- potassium silver hydride K3AgH4 (space group Imm2): PET-MAD-S 1.6 (machine-learned potential) formation energy per atom -0.13 eV/atom